Computed values

## OH-terminated amorphous SiO2 (4.1 OH nm⁻²), reaction [C4H9O3P]H* + MoCl5 → [C4H9O3P]MoCl4* + HCl at a full inhibitor layer of butylphosphonic acid (bound by BuPO3H2 + OH* → PC4H10O3* + H2O; 3.4 per nm²), less one molecule per cell,, supercell area 1.45 nm², p_gas = 10 Pa
transition-state theory on HSE06-D3(BJ)//r2SCAN+rVV10 results
remark: not checked against measurements; a chelated product may be lower; no saddle was found; one patch of a glass that a learned potential made; the products lie above the transition state; the slab has a lower form; with estimated vibrations
log10(r_net / s⁻¹) per site at 250 °C, competing reactions neglected: 1.5
log10(r_net / s⁻¹) per site at 400 °C, competing reactions neglected: 3.9
log10(r_net / s⁻¹) per site at 550 °C, competing reactions neglected: 3.8

## monoclinic P21/c ZrO2 with 6.25% cation-site Sc doping and 1.56% of O sites vacant for charge compensation, +2% biaxial strain relative to the polar phase's (001) plane, lowest-energy orientation for this phase, one Zr30Sc2O63 SQS cell
PBEsol results
remark: not checked against measurements
shortest axis of the pseudocubic unit cell: 5.147 Å
intermediate edge length of the pseudocubic cell: 5.151 Å
largest of the three pseudocubic cell lengths: 5.351 Å

## gaseous Al(CH3CH(CH3)O)I2, 10 Pa in 100 Pa of N2
unimolecular rate theory on CCSD(T)//PBE0-D3(BJ) results
remark: the same calculation in ωB97M-V missed its lab check on main-group rates
log10(total rate constant/s⁻¹) for single-step unimolecular thermal decomposition at 100 °C: -7.0
log10(total rate constant/s⁻¹) for single-step unimolecular thermal decomposition at 200 °C: -1.7
log10(total rate constant/s⁻¹) for single-step unimolecular thermal decomposition at 300 °C: 0.9
log10(total rate constant/s⁻¹) for single-step unimolecular thermal decomposition at 400 °C: 2.7
temperature at which the total single-step unimolecular decomposition rate constant reaches 0.01 s⁻¹: 190 °C

## a free-standing (100) film of 6 cation layers cut from body-centred tetragonal (P42/mnm) GaN, indexed on a 5.5 × 5.5 × 3.2 Å cell, bare
r2SCAN+rVV10 results
remark: not checked against measurements
surface stress f_xx (x along the 3.19 Å cell edge, tensile > 0): -1.33 N/m
surface stress f_⊥ (perpendicular to the 3.19 Å cell edge, positive for tension): -1.41 N/m
magnitude of the surface stress f_xy (x along the 3.19 Å cell edge): 0.00 N/m

## L12 Ni3Sn in Pm-3m, #221
r2SCAN + Boltzmann transport with electron-phonon scattering results
remark: this method missed its lab check
phonon-limited electrical resistivity at 295 K: 35.5 μΩ·cm
electron mean free path λ at 295 K, from the ρλ product and the phonon-limited resistivity: 8.53 nm

## vacancy-compensated Zn-doped Pca2₁ ZrO2, Zn on 3.12% of cation sites and vacancies on 1.56% of O sites, zero stress, single Zr31ZnO63 SQS cell, homogeneous polarization switching with polar and spacer layers interchanged
PBEsol results
remark: not checked against measurements
polarization reversal barrier: 37.3 meV per formula unit
energy of the switched state referenced to the as-built state, dopants staying on the same sites: 19.1 meV per formula unit
½ΔP on switching, c-axis component: 49.9 μC cm⁻²

## clean W(110), reaction AlMe3 → AlMe2* + Me* (AlMe3 = trimethylaluminium) at a full inhibitor layer of acetic acid (bound by AcOH → C2H3O2* + ½ H2; 7.4 per nm²), supercell area 1.48 nm², p_gas = 10 Pa
transition-state theory on rev-vdW-DF2//r2SCAN+rVV10 results
remark: not checked against measurements; from a constrained structure, not a true saddle; the final products' energy is unknown; with estimated vibrations
log10(r_net / s⁻¹) per site at 150 °C, competing reactions neglected: -59.0
log10(r_net / s⁻¹) per site at 250 °C, competing reactions neglected: -48.1
log10(r_net / s⁻¹) per site at 350 °C, competing reactions neglected: -40.7

## clean alpha-Al2O3 (0001), ordered monolayer of the amine C6H7N (R-NH2 → RNH2*, R = phenyl), coverage 3.41 molecules nm⁻², 2 per surface cell
BEEF-vdW on rev-vdW-DF2 geometries results
remark: not checked against measurements
monolayer formation energy per molecule from the uncoated substrate and the vapor (negative values favorable): -1.55 eV